First-principles data

GGA-PBEsol predicts that a (010)-oriented surface of KH₂N in P2₁2₁2 (10.5 Å film) has a surface energy of 0.11 J m⁻².
HSE gives indium-site gadolinium in InSb (25% Gd) a calculated largest energy gap near the Fermi level of 1.141 eV, a calculated ε(lowest unoccupied) − ε(highest occupied) of 1.141 eV, a total magnetization of the cell of 7 Bohr magnetons and a highest spin moment of any atom of 6.923 Bohr magnetons. Experiment gives undoped InSb (sphalerite, F-43m) a band gap of 0.17 eV (300 K, direct).